Computed values

Formula & System & Method & Principal ¹³C hyperfine value (smallest in size) [MHz] & Principal ¹³C hyperfine value (middle in size) [MHz] & Principal ¹³C hyperfine value (largest in size) [MHz] & Core-polarization part of the isotropic ¹³C hyperfine coupling [MHz] \\
\hline
4H-SiC & P$_\text{Si}$–V$_\text{Si}$ pair, 4H polytype, charge -1, spin 1, on the hexagonal site of Si and the quasi-cubic site of Si, about Cs symmetry, nucleus: C with 3 Si at 1.82 to 1.83 Å, with the most spin, mean of 2 alike & HSE06 & 36.1 & 36.9 & 111 & -28.5 \\